DFT results

Crystal	Symmetry	Theory	CBM effective mass [m_e]
CsHBrI	Pm	LDA	0.42